Simulation summary

DFT-r2SCAN run on Sr₄Sn₃Si (Pmm2, #25), uniaxial [001] strain of +3% finished: density of electronic states g(E) within roughly 0.2 eV on either side of the Fermi level = 0.370 states/eV per atom, energy relative to the unstrained structure = 5.618 meV per atom, uniaxial stress (tension positive) = 1.709 GPa
DFT-PBEsol run on AgRu7 (Fm-3m), on the lattice of AgAl7 finished: density of electronic states g(E) within roughly 0.2 eV on either side of the Fermi level = 1.679 states/eV per atom
r2SCAN+rVV10 run on CaTl₂Bi₂ (P6₃/mmc, #194) finished: density of electronic states g(E) within roughly 0.2 eV on either side of the Fermi level = 0.236 states/eV per atom
DFT-r2SCAN run on Al₄NAs₃ (Amm2, #38) finished: density of electronic states g(E) within roughly 0.2 eV on either side of the Fermi level = 0.077 states/eV per atom
DFT-PBEsol run on PdLi6 (R-3m) finished: density of electronic states g(E) within roughly 0.2 eV on either side of the Fermi level = 0.366 states/eV per atom
DFT-PBEsol run on TaTiSi3C5 (Cm), -1% uniaxial strain along [001] finished: density of electronic states g(E) within roughly 0.2 eV on either side of the Fermi level = 0.192 states/eV per atom, energy relative to the unstrained structure = 1.292 meV per atom, uniaxial stress (tension positive) = -3.325 GPa
DFT-PBEsol run on Sc5Ag4Zn (P4/mmm), -3% uniaxial strain along [110] finished: density of electronic states g(E) within roughly 0.2 eV on either side of the Fermi level = 0.874 states/eV per atom, uniaxial stress (tension positive) = -2.727 GPa
HISS run on 3R-tantalum carbosulfide finished: density of electronic states g(E) within roughly 0.2 eV on either side of the Fermi level = 0.219 states/eV per atom
DFT (LDA) run on orthorhombic nickel germanide (Pnma, #62), +2% biaxial strain parallel to (001), zero out-of-plane strain finished: density of electronic states g(E) within roughly 0.2 eV on either side of the Fermi level = 0.307 states/eV per atom
DFT-r2SCAN run on Pd₃Al (Pm-3m, #221) finished: density of electronic states g(E) within roughly 0.2 eV on either side of the Fermi level = 0.753 states/eV per atom, average v_F = 3.725 10⁵ m/s, polycrystalline shear modulus in the Voigt-Reuss-Hill approximation = 57.10 GPa, Young's modulus (Voigt–Reuss–Hill average) = 155.2 GPa, stiffness matrix element C11 = 222.4 GPa, stiffness matrix element C12 = 165.0 GPa
mBEEF run on FeRhIr₄ (Amm2, #38) finished: density of electronic states g(E) within roughly 0.2 eV on either side of the Fermi level = 1.057 states/eV per atom, spin polarization near the Fermi level = 13.27 %, largest on-site spin moment = 3.158 μ_B
DFT (LDA) run on Ta₇Mo (I4/mmm, #139), under biaxial strain of +0.5% in the (001) plane finished: density of electronic states g(E) within roughly 0.2 eV on either side of the Fermi level = 1.225 states/eV per atom
DFT (LDA) run on MoCuAl₂ (P4/mmm, #123) finished: density of electronic states g(E) within roughly 0.2 eV on either side of the Fermi level = 0.654 states/eV per atom, average v_F = 3.189 10⁵ m/s
vdW-DF2 run on BaSbO3 (Pm-3m), at 2 GPa finished: density of electronic states g(E) within roughly 0.2 eV on either side of the Fermi level = 0.155 states/eV per atom, polycrystalline shear modulus in the Voigt-Reuss-Hill approximation = 68.06 GPa, Young's modulus (Voigt–Reuss–Hill average) = 171.8 GPa, stiffness matrix element C11 = 216.0 GPa, stiffness matrix element C12 = 72.43 GPa, stiffness matrix element C44 = 65.67 GPa
DFT-HSE06 run on Fe₃Cu₄ (R3, #146), +4.5% biaxial strain parallel to (10-10), zero out-of-plane strain finished: density of electronic states g(E) within roughly 0.2 eV on either side of the Fermi level = 0.315 states/eV per atom, spin polarization near the Fermi level = -28.60 %, largest on-site spin moment = 3.267 μ_B
AM05 run on Yb₂PdPtSb₂ (P-4m2, #115) finished: density of electronic states g(E) within roughly 0.2 eV on either side of the Fermi level = 0.731 states/eV per atom